DFT results

Q: What does DFT (PBE) give for antiperovskite Ti3TlN?
A: The crystal density is 8.05 g cm⁻³, the ΔE vs. competing phases is 40 meV/atom, the cohesive energy of the solid is 5.38 eV/atom and the electronic DOS g(EF) is 0.82 per eV per atom.

Task: estimate the r2SCAN+U result for Li3Cr2TiO6 (space group C2/m, #12).
Answer: crystal density 4.15 g cm⁻³ and ΔE vs. competing phases 26 meV/atom

Task: estimate the r2SCAN+U result for K2NiO3 (space group Cmcm, #63).
Answer: crystal density 3.47 g cm⁻³ and ΔE vs. competing phases 83 meV/atom

In the lab, Li5AlO4 (phase not stated) shows a density of 2.22 g/cm³.
Q: What does r2SCAN meta-GGA give for pentalithium aluminate (space group Pmmn, #59)?
A: The crystal density is 2.27 g cm⁻³, the ΔE vs. competing phases is 5 meV/atom and the cohesive energy of the solid is 4.67 eV/atom.

Task: estimate the r2SCAN+U result for CrCO3 (space group P21/m).
Answer: crystal density 3.47 g cm⁻³ and ΔE vs. competing phases 179 meV/atom

Q: What does r2SCAN+U+rVV10 give for MnFe2O2F4 (space group P42/mnm, #136)?
A: The crystal density is 4.44 g cm⁻³ and the ΔE vs. competing phases is 43 meV/atom.

As measured, CoIn2 (Fddd) has a density of 8.68 g/cm³ (CuMg2 type).
Task: estimate the r2SCAN meta-GGA result for CoIn2 (space group Fddd, #70).
Answer: crystal density 8.64 g cm⁻³, ΔE vs. competing phases 54 meV/atom, cohesive energy of the solid 3.13 eV/atom and electronic DOS g(EF) 0.50 per eV per atom

Task: estimate the r2SCAN+U result for Li3Fe2O5 (space group P-1).
Answer: crystal density 4.02 g cm⁻³ and ΔE vs. competing phases 19 meV/atom

Q: What does r2SCAN+U give for SrCaVO4 (space group I4mm, #107)?
A: The crystal density is 4.51 g cm⁻³ and the ΔE vs. competing phases is 43 meV/atom.

Task: estimate the r2SCAN meta-GGA result for RbAg5Se3 (space group P4/nbm, #125).
Answer: crystal density 6.93 g cm⁻³, ΔE vs. competing phases 7 meV/atom, cohesive energy of the solid 2.91 eV/atom and electronic DOS g(EF) 0.05 per eV per atom

Q: What does r2SCAN meta-GGA give for FeCoAl2 (space group I4/mmm, #139)?
A: The crystal density is 5.88 g cm⁻³, the cohesive energy of the solid is 4.51 eV/atom and the electronic DOS g(EF) is 0.22 per eV per atom.

In experiments on CrS (monoclinic, C2/c), the density is 4.09 g/cm³ (theoretical density). In experiments on CrS (phase not stated), the cohesive energy is 824 kJ/mol (heats of formation).
Task: estimate the r2SCAN meta-GGA result for zinc-blende chromium(II) sulfide.
Answer: crystal density 3.43 g cm⁻³, ΔE vs. competing phases 197 meV/atom, cohesive energy of the solid 3.92 eV/atom and electronic DOS g(EF) 0.60 per eV per atom